HSE06 on r2SCAN+rVV10 geometries predicts that tetragonal (P42/nmc) Hf0.5Zr0.5O2 with Sb on 6.25% of the cation sites and compensating vacancies on 1.56% of the O sites (stress-free, one quasi-random Hf15Zr15Sb2O63 cell) (remark: the same calculation in r2SCAN+rVV10 missed its lab check; the tetragonal cell is distorted, and is tetragonal only on average) has an energy difference from the polar Pca2_1 phase, E − E(Pca2_1) of 15.9 meV per formula unit.
HSE06 on r2SCAN+rVV10 geometries predicts that planar-constrained hexagonal h-Al0.67Sc0.33N with 8.33% of the cations replaced by B (relaxed lattice parameters and positions (zero stress), one Al28Sc16B4N48 SQS, no configurational averaging) (remark: this method missed its lab check) has a calculated bandgap energy (counting any defect levels) of 2.72 eV.
optB88-vdW//rev-vdW-DF2 gives Al(C2H5)Br2* → AlBr2* + C2H5* on Al/Sc-terminated Al3Sc(111) (remark: the same calculation in rev-vdW-DF2 missed its lab check) a transition-state energy relative to the adsorbed reactant of 1.02 eV and an apparent activation energy relative to the gas-phase reactant of -1.07 eV.
DFT-HSE06 gives Sn on Zn's site next to a vacancy of Zn in wurtzite ZnO (P63mc) (charge +1, spin 1/2, about C1 symmetry, nucleus: O with 4 Zn at 1.95 to 1.99 Å, 3.02 Å from the atom with the most spin) a ¹⁷O HFC principal value Aii (lowest in magnitude) of 1.69 MHz, a ¹⁷O HFC principal value Aii (second largest in magnitude) of 1.76 MHz, a largest-magnitude principal value of the ¹⁷O hyperfine tensor of -16.0 MHz and a core contribution to the ¹⁷O Fermi contact term of 4.93 MHz.
ωB97M-V//ωB97X-D3(BJ) gives gaseous TaCl(OMe)⁺ (triplet, cation of: chloro(methoxo)tantalum) (remark: the singlet is spin-contaminated, so the true gap is probably about twice this) a relative electronic energy of the singlet (triplet = 0) of 0.08 eV.
LAK on r2SCAN geometries predicts that a Zn atom (neighbours O at 1.95, 1.95, 1.98 and 2.00 Å; nearest metal Zn at 2.93 Å; 4.25 Å from the defect) at an O vacancy (charge +1; the missing O was bonded to 2 Ga and 2 Zn; nearest metals Ga at 1.6 Å, Zn at 1.9 Å, Zn at 2.4 Å, Ga at 2.4 Å and Zn at 3.5 Å) in InGaZnO4 (amorphous) (remark: a learned potential made the glass; this form is never the stable one in HSE06) has a local s spin magnetization inside the PAW sphere of 0.002 electrons, an on-site p spin magnetisation within the PAW radius of 0.004 electrons and a local d spin magnetization in the PAW sphere of 0.003 electrons.
r2SCAN+rVV10 predicts that 4H-SiC(0001), with one H on each top Si atom, after adsorbing 8.1 H per nm² (in-plane supercell area: 0.98 nm2) (remark: a rebuilt layer, which a real surface needn't reach; on the hexagonally stacked one of this polytype's two terraces) has a mean QTAIM (Bader) atomic charge in the starting surface, surface C subsequently bonded to 1 added H of -2.89 e, an avg. Bader partial charge, surface C carrying 1 added H, after modification of -2.20 e, a pre-modification average C–Si back-bond distance (bonds that remain unbroken) at surface C sites that bind 1 added H of 1.883 angstrom and a final mean length of surviving C–Si back bonds at surface C coordinated by 1 added H of 1.866 angstrom.
RPBE on r2SCAN geometries predicts that a Cu_Ir center in cubic Ir (iridium) (Fm-3m) (remark: not checked against measurements) has an impurity formation energy of Cu with μ_Cu = E_bulk(Cu) of 0.39 eV.